Calculated properties

Compound, Space group, System, Theory, Remark, Result
Sc2Se3, R-3, -, DFT (r2SCAN), -, average volume per atom 25 Å³/atom
cubic GeV4S8, -, -, r2SCAN+U and PBEsol+U, -, elastic stiffness C46 -0.2 GPa
SrAl4S7, No. 31, at 300 K, DFT (r2SCAN), -, cubic-to-harmonic force ratio in percent at classical thermal displacements 17; 4ph percentage of the scattering rate of heat-carrying modes 15; percentage contribution of tunneling to thermal conductivity 25
Ba2Al6O11, No. 58, -, DFT (r2SCAN), without LO-TO splitting, ω_max(Γ) 937 cm^-1
perovskite TbScO3, -, at 600 K, DFT (r2SCAN), -, lattice thermal conductivity along the a axis 1.9 W/m·K; phonon thermal conductivity along b 1.9 W/m·K; lattice thermal conductivity along the c axis 2.1 W/m·K
W2N, No. 194, -, DFT (r2SCAN), -, "plasma frequency 5.6 eV; vF,rms 0.52 ×10⁶ m/s; logarithmic average phonon frequency ω_log 20 meV; λ-weighted rms phonon frequency √⟨ω²⟩ 29 meV; product λ⟨ω²⟩ of electron-phonon coupling strength and mean-square phonon energy 500 meV²; phonon energy at which the cumulative electron-phonon coupling λ(ω) reaches half its total 19 meV"
Cu3VO4, No. 121, -, r2SCAN + spin-orbit coupling, "The undoped crystal's own electrons and holes change the coefficient by 10 μV/K or more up to 10²⁰ per cm³ at 600 K and up to 10²⁰ at 900 K, and the second set's often at heavier doping and lower temperature too. Those values, of which some even have their sign reversed, hang on the gap, and on giving electrons and holes the same relaxation time. r2SCAN usually makes a gap too narrow. HSE06 gives these bands a gap of 1.79 eV", "intrinsic σ/τ along the a axis at 300 K 0.0011 ×10¹⁸ per Ω m s; intrinsic σ/τ along the a axis at 600 K 0.19 ×10¹⁸ per Ω m s; intrinsic σ/τ along the a axis at 900 K 1.3 ×10¹⁸ per Ω m s; conductivity-to-relaxation-time ratio (undoped, c direction, 300 K) 0.0012 ×10¹⁸ per Ω m s; conductivity-to-relaxation-time ratio (undoped, c direction, 600 K) 0.20 ×10¹⁸ per Ω m s; conductivity-to-relaxation-time ratio (undoped, c direction, 900 K) 1.3 ×10¹⁸ per Ω m s"
Ti3O3N2, No. 8, electrons, r2SCAN + spin-orbit coupling, -, S at carrier concentration 1e+18 cm⁻³ and T = 600 K -651 μV K⁻¹; S at carrier concentration 1e+19 cm⁻³ and T = 600 K -453 μV K⁻¹; S at carrier concentration 1e+20 cm⁻³ and T = 600 K -259 μV K⁻¹; S at carrier concentration 1e+21 cm⁻³ and T = 600 K -84 μV K⁻¹